First-principles data

Experimentally, ZnO (F-43m) has a band gap of 3.27 eV (zinc blende). revPBE gives B3 ZnO a calculated bandgap of 0.75 eV.
DFT-PBEsol predicts that monoclinic Mo2O3S3 (C2/m) (5 GPa) has a cell volume per atom of 18.0 A^3/atom.
DFT-PBE gives rhombohedral AlYO3 (R32) (remark: doubtful) a directionally averaged hole effective mass (harmonic mean) of 1.708 m_e.
SevenNet-l3i5 (machine-learned potential) predicts that rhombohedral Al2Cu2Ni (R3m) has a modulus of rigidity (Hill average) of 46.42 GPa, an E_Hill of 126.3 GPa, an elastic constant C11 of 234.7 GPa, an elastic constant C12 of 144.2 GPa, an elastic constant C13 of 93.99 GPa and an elastic constant C33 of 228.7 GPa.
DFT-r2SCAN gives orthorhombic SnSi2Ge3 (Imm2) (remark: doubtful) a CBM effective mass of 0.14 m_e.
In experiments on NbB2 (P6/mmm), the formation enthalpy is -251.2 kJ/mol (298 K). DFT (LDA) predicts that AlB2-type NbB2 has a heat of formation of -0.84 eV atom⁻¹.
When unstrained Al2S3 (P61) is measured, the band gap is 4.1 eV. HSE06@PBE predicts that hexagonal alpha-Al2S3 (under biaxial strain of -1% in the (0001) plane) has a calculated bandgap of 4.09 eV.
rev-vdW-DF2 gives ScGe2SbTe5 (P3m1) (remark: doubtful) a CBM effective mass of 0.26 m_e.
DFT (LDA) gives trigonal Sn2CuAu (P-3m1) (under biaxial strain of +0.8% in the (0001) plane) a cell volume per atom of 19.9 A^3/atom.
Experiment gives TiS2 (P-3m1) a bulk modulus of 45.9 GPa. PBE+D3(BJ) gives cubic TiS2 (Pa-3) a compression modulus of 112 GPa.
EAM (force field) gives 2H-Au (under biaxial strain of +0.8% in the (11-20) plane) (remark: without LO-TO splitting) a highest Γ-point phonon frequency of 123 cm-1.
DFT-PBE predicts that orthorhombic Ti3HfSi8 (C222) (under biaxial strain of +2% in the (001) plane) has a density of states N(E) averaged over approximately E_F ± 0.4 eV of 0.356 states/eV per atom.